Simulation summary

According to PET-OMat-S (machine-learned potential), Ge2Si (#44) has a mean atomic volume of 22.5 A^3/atom.

At the r2SCAN+D3(BJ) level, AgGaP2Se2S4 (P1) shows a max. Γ phonon freq. (computed cell) of 555.4 cm⁻¹ and an E_mix (ref. AgGaP2S6 and AgGaP2Se6, both C2) of 3.051 meV/atom.

According to SevenNet-0 (machine-learned potential), Nb8Hf (#139) has a lowest q = 0 optical phonon frequency ν_opt (minus sign if imaginary) of 63.22 cm⁻¹.

At the HSE06 hybrid DFT level, ZrNi4Zn (#216) (remark: doubtful: it includes the strain energy of another functional's geometry) shows an E_form of -0.35 eV per atom.